DFT results

At the r2SCAN+rVV10//rev-vdW-DF2 level, SiCl2(ads) → SiCl(ads) + Cl(ads) on Mo3Si(110) (Si termination, Si precoverage 14.8 nm⁻²) (1.35 nm² cell) (remark: the same calculation in rev-vdW-DF2 missed its lab check on clean surfaces' barriers; the layer has a lower arrangement that the search missed) shows an ETS relative to the gas-phase reactant of -1.74 eV and a change in apparent activation energy relative to the clean surface, both measured from the gas phase of 0.48 eV.

At the r2SCAN+rVV10//rev-vdW-DF2 level, the reaction NiCp(NO)* → Ni(Cp)* + NO* on Al-terminated NiAl(100) (remark: the same calculation in rev-vdW-DF2 missed its lab check; an adsorbate's ring lies on the surface, and has nearly left its metal; it probably has a faster way to split; no saddle, as the path falls straight to the products) shows an energy barrier of the proposed pathway from the adsorbed reactant of 0.17 eV.

According to ωB97X-D3(BJ), the product complex of the gas-phase ligand exchange PtCl2(CO)2 + Al(C2H5)3 → Pt(C2H5)Cl(CO)2 + Al(C2H5)2Cl (singlet) has a ΔS with respect to the free reactants at 298 K and 1 bar of -186.4 J/(mol K), a Cl–Al bond length (additional bond between the reactants) of 2.38 Å, a Cl-Al Mayer bond order (extra bond between the reactants) of 0.51 and a Hirshfeld partial charge summed over the first reactant's atoms of 0.14 e.

At the r2SCAN on HSE06 geometries level, a Rh interstitial defect in monoclinic HfO2 (charge 0, spin 1/2, about C1 symmetry, nucleus: O with 3 Hf at 2.07 to 2.15 Å and 1 Rh at 2.30 Å, 2.3 Å from the atom with the most spin) (remark: this charge is never the stable one) shows an oxygen-17 quadrupole coupling constant (QCC) of -1.76 MHz and a spin density integrated over the atom's Voronoi cell of 0.073 electrons.

At the r2SCAN+rVV10 with HSE06 band edges level, a Ni interstitial defect in In4AsP3 in P-43m, cubic (an ordered alloy) (remark: a lower state may be missing; less sure for a partly filled d or f shell) shows a charge-state transition level (1+/0) referenced to the VBM of 0.55 eV and a charge-state transition level (1+/0) under the CBM of 0.59 eV.

According to DFT-HSE06, interstitial C near the interface of nitrided SiO2 on the polar faces of 4H-SiC (5.9 Å into the 4H-SiC from interface 1, the Si face, (0001), of 4H-SiC against nitrided SiO2, bonded to 1 C + 2 Si at charge +2, bonded to 1 C + 3 Si at charge -2, Fermi level at the VBM of 4H-SiC, against graphite) (remark: one site in one model; not checked against measurements) has a defect formation energy in charge state +2 of 4.00 eV, a defect formation energy in charge state +1 of 4.93 eV and a defect formation energy in charge state 0 of 6.56 eV.

According to DFT-HSE06, Mg on Zr's site next to Ta on Zr's site in monoclinic ZrO2 in P21/c (charge -2, spin 1/2, about C1 symmetry, nucleus: Zr with 7 O at 2.06 to 2.28 Å, 3.45 Å from the atom with the most spin) (remark: not checked against measurements) has a ⁹¹Zr nuclear quadrupole coupling constant (NQCC) of -23.5 MHz and a nuclear quadrupole coupling asymmetry η of 0.14.

According to HSE06 on r2SCAN+rVV10 geometries, an isolated slab with 6 metal-atom layers built from bulk P42/nmc Hf0.5Zr0.5O2 in the (001) orientation (indexed on a 3.6 × 3.6 × 5.2 Å cell, Hf and Zr in alternate planes, with 2 × (O replaced by 2 F) on each face per 26 Å² cell) (remark: not checked against measurements; it may have no barrier to the lower form; only metastable; the k-mesh can miss a band edge) has an electron affinity E_vac − EC (bulk EC, avg. of both faces) of 3.57 eV.

According to DFT-HSE06, an adatom of Au on free-standing monolayer WSi2N4 (remark: such sites, shapes and spins missed their lab check) has a net spin magnetic moment (q = +1) of 0.0 Bohr magnetons, a d_min(Au–N) in charge state +1 of 2.09 Å, a vertical height of Au above the outermost atomic layer of the monolayer, charge state +1 of 2.14 Å, a Bader charge on Au (q = +1) of 0.48 e, a net spin magnetic moment (q = 0) of 1 Bohr magnetons and a d_min(Au–N) in charge state 0 of 2.60 Å.

According to LAK on r2SCAN geometries, a Ga atom (neighbours O at 1.83, 1.87 and 1.92 Å; H at 1.65 Å; nearest metal Ga at 3.09 Å; 1.62 Å from the defect) at an O vacancy holding one H (charge -1; as H on metal; the missing O was bonded to 2 Ga and 2 Zn; nearest metals Ga at 1.6 Å, Ga at 2.1 Å, Zn at 2.4 Å, Zn at 3.3 Å and Zn at 3.4 Å) in amorphous gallium zinc oxide with an atomic Ga:Zn ratio of 2:1 (remark: such values missed their lab check; a learned potential made the glass; metals trap two of the electrons; includes a lasting rearrangement of the glass) has a ⁷¹Ga quadrupole coupling C_Q (eQV_zz/h) of 12.9 MHz and an asymmetry parameter of the nuclear quadrupole interaction of 0.81.

According to PBEsol on HSE06 geometries, a vacancy–Mg defect pair (V_N–Mg_Al) in AlN (charge -1, spin 1/2, about Cs symmetry, nucleus: N with 4 Al at 1.87 to 1.91 Å, 4.87 Å from the atom with the most spin, mean of 2 alike) has an a_iso(¹⁴N) of 19.7 MHz, a dipolar hyperfine coupling T of ¹⁴N (A∥ = A_iso + 2T) of 1.75 MHz, a ¹⁴N nuclear quadrupole coupling constant of -0.09 MHz and a spin density integrated over the atom's Voronoi cell of 0.045 electrons.

According to harmonic transition-state theory on RPBE//rev-vdW-DF2, the reaction Ni(tmeda)(C2H5)Cl* + H* → Ni(tmeda)Cl* + C2H6* on Al-terminated Ni2Al3(10-11) (tmeda: tetramethylethylenediamine) (remark: a bond is so stretched that an adsorbate may be little more than its pieces; a pose with a barely broken bond is lower) has a log10 of the forward rate constant in site⁻¹ s⁻¹ at 200 °C and unit coverages of -0.5, a log10 of the forward rate constant in site⁻¹ s⁻¹ at 300 °C and unit coverages of 2.0 and a log10 of the forward rate constant in site⁻¹ s⁻¹ at 400 °C and unit coverages of 3.8.

According to DFT (LDA), a bilayer of α-In2Se3-type Al2Se3 (fourfold side down) in AbBcA BcCaB stacking (sites lettered from the bottom, anions in capitals) (remark: not checked against measurements; rough, as the gap is nearly or fully closed) has an Ev vs. top-surface vacuum level of -6.627 eV and a CB edge position vs. top vacuum level of -6.576 eV.

At the r2SCAN+rVV10 level, a freestanding (001)-oriented monoclinic Hf0.5Zr0.5O2 (P21/c) thin film with a thickness of 6 cation layers (Hf and Zr in alternate planes, 2×1 cell, bare, doped with 1 Zn for Hf and 1 O vacancy per 53 Å² cell, dopants in the second cation layer at the face with the lower vacuum level before doping) (remark: not checked against measurements) shows a mean doping-induced bond-vector change in cation layer 1 from the face with the higher pre-doping vacuum level of 0.03 Å, a mean doping-induced bond-vector change in cation layer 2 from the face with the higher pre-doping vacuum level of 0.04 Å, a mean doping-induced bond-vector change in cation layer 3 from the face with the higher pre-doping vacuum level of 0.07 Å, a mean doping-induced bond-vector change in cation layer 4 from the face with the higher pre-doping vacuum level of 0.16 Å, a mean doping-induced bond-vector change in cation layer 5 from the face with the higher pre-doping vacuum level of 0.65 Å and a mean doping-induced bond-vector change in cation layer 6 from the face with the higher pre-doping vacuum level of 0.75 Å.

According to HSE06-D3(BJ)//r2SCAN+rVV10, the etch step F2(g) → F (on a further Ge) + F (on the site's neighbour Ge and the site's own Ge), with the surface's Ge-Ge (the named bond) parted (the first reaction of F2 near the Ge-Ge back bond of (*Ge)2GeF2; once the site has reacted with 1 HF) on Ge(111):H (1 H per top Ge) (1.25 nm² cell) (remark: its k-points omit Γ, so the gap may be too wide) has a theoretical initial thin-slab band gap including surface states of 1.89 eV, an E_HOMO − E_vac of the slab before reaction of -5.38 eV, a slab conduction band minimum (CBM) including surface states, relative to vacuum, before reaction of -3.49 eV and a theoretical band gap of the thin slab with adsorbed products, including surface states of 1.75 eV.

According to r2SCAN with a full core hole, an O atom (neighbours Ga at 1.86 Å (which has 4 O), In at 2.04 Å (5 O), In at 2.31 Å (5 O); 1.98 Å from the defect) at an O vacancy (charge +2; the missing O was bonded to 1 In and 2 Ga; nearest metals Ga at 2.2 Å, In at 2.2 Å, Ga at 2.8 Å, Zn at 3.0 Å and In at 3.1 Å) in a-In–Ga–Zn–O with cation ratio In:Ga:Zn = 2:3:1 (1 eV broadening, energy scale calibrated to ZnO's measured peak) (remark: such values missed their lab check; a learned potential made the glass) has a 5th peak energy in O K-XANES (of 5 peaks) of 544.8 eV.

According to RPBE//r2SCAN+rVV10, the reaction SiH2(NHtBu)2 → SiH2(NHtBu)* + NHtBu* (dissociative adsorption) on bare α-Al2O3(0001) (1.37 nm² cell) (remark: r2SCAN+rVV10 missed its lab check on barriers) has an Ea (from the adsorbed state) of 0.57 eV and a TS energy relative to isolated reactants of -0.47 eV.

At the transition-state theory on r2SCAN+rVV10 level, an adsorbed Ag monomer on ML 1T-SnS2 (remark: this method missed its lab check on barriers; may depend on the cell and k-mesh) shows a hop frequency per pathway in the easiest direction at 25 °C of 2.2e+07 s⁻¹, a hop frequency per pathway in the easiest direction at 100 °C of 2.2e+08 s⁻¹, a hop frequency per pathway in the easiest direction at 250 °C of 3e+09 s⁻¹ and a hop frequency per pathway in the easiest direction at 400 °C of 1.3e+10 s⁻¹.

At the ωB97M(2) with measured sublimation enthalpies level, the reaction Cu(P(CH3)3)Cp(g) + [Al(CH3)2Cl]2(g) → Cu(s) + AlCp(g) + Al(CH3)Cl2(g) + P(CH3)3(g) + 3 CH3(g) (remark: the same calculation in ωB97M-V missed its lab check) shows a ΔHr at 298 K of 7.64 eV.

According to r2SCAN molecular dynamics, one impact of a neutral 25 eV Ar atom on α-quartz SiO2(0001) with 9.7 geminal silanols per nm², after adding 2.8 HCl per nm² (incident along the normal, aimed at a point 0.1 Å from the highest Si atom, on a line that passes 1.83 Å from H 1.2 Å above the top and 1.46 Å from H 0.7 Å above the top, slab at 0 K, depths below the host's highest atom, negative above it) (remark: one trajectory, not a mean) has a projectile nearest-neighbour distance after 38.7 fs of 1.84 Å, a projectile nearest-neighbour distance after 48.8 fs of 1.71 Å, a projectile nearest-neighbour distance after 72.2 fs of 2.38 Å, a projectile nearest-neighbour distance after 123.5 fs of 2.38 Å, a projectile nearest-neighbour distance after 199.5 fs of 3.16 Å and a projectile nearest-neighbour distance after 250.7 fs of 3.68 Å.

At the r2SCAN+rVV10 level, a substrate-free cubic CeO2 film (Fm-3m fluorite phase, (100) orientation, 6 cation layers) (with 1 × (3 O replaced by 2 N) on each face per 29 Å² cell) (remark: not checked against measurements) shows an average bond length of 4-fold coordinated surface N of 2.30 Å, a mean Bader charge of 4-coordinate nitrogen at the surface of -1.38 e, an average bond length of 2-fold coordinated surface O of 2.18 Å, a mean Bader charge of 2-coordinate oxygen at the surface of -1.20 e, an average bond length of 4-fold coordinated surface O of 2.36 Å and a mean Bader charge of 4-coordinate oxygen at the surface of -1.23 e.

According to r2SCAN+rVV10, a perovskite (SrZrO3)_8 cell with Sc occupying 1 and Ta occupying 1 of the Zr positions (lowest arrangement found, stress-free, space group P-1, pseudocubic axes a ≤ b ≤ c) (remark: not checked against measurements) has a unit cell parameter a of 4.079 Å, a b of 4.082 Å, a cell parameter along the c axis of 4.084 Å, a cell volume per formula unit of 67.99 Å^3, an average bond angle at anions shared by neighboring octahedra of 156.9 degrees and a maximum angular distortion of the unit cell from 90° of 0.3 degrees.

At the DFT-r2SCAN level, Rh on W's site in WO3 in P21/c (remark: this charge state isn't settled) shows a Bader charge of the Rh atom in charge state +3 of 1.98 e.

At the r2SCAN+rVV10 level, monoclinic (P21/c) Hf0.5Zr0.5O2 where Al occupies 3.12% of the cation sites and H occupies 1.56% of the anion sites (stress-free, one quasi-random Zr16Hf15AlO63H cell) (remark: not checked against measurements) shows a Hill-averaged bulk modulus of 185 GPa and an isotropic aggregate shear modulus, (GV + GR)/2 of 93 GPa.